Calculated properties

[a learned potential, Reuss's bound at 300 K, on a structure that the potential relaxed and DFT didn't] cubic ZrN: MLFF Reuss bound on the bulk modulus at T = 300 K = 265.1 GPa; vs lab value: bulk modulus = 248 GPa
[r²SCAN] CuScW2O8 (C2/c, monoclinic): modulus of rigidity (G) = 53 GPa, modulus of elasticity in tension = 142 GPa
[r2SCAN+U] GaCr8Ti7F48 (I4/mmm, tetragonal) (remark: the magnetic order is undecided): net spin moment = 0.5 μB/atom
[r²SCAN] V3B2 (P4/mbm): surface formation energy of the most favourable termination of the easiest face at the B-rich extreme = 3.49 J/m², work function of the most stable termination of the lowest-energy surface in the B-rich limit = 4.52 eV
[r²SCAN] Au4ZnIn2Sn3 (P3m1, trigonal): modulus of rigidity (G) = 10 GPa, modulus of elasticity in tension = 27 GPa
[r2SCAN+rVV10] ordered CdTe0.8Se0.2 (I-4, tetragonal): volume per atom = 33 A^3/atom
[r²SCAN] Li3Ni4Ge2 (P-3m1, trigonal) (remark: the magnetic order is undecided): net spin moment = 0.1 μB/atom
[r2SCAN+U, scaled to measurement] CaAl2O4 (P21/m): r2SCAN+U-derived photon energy of Mn(II) emission = 1.81 eV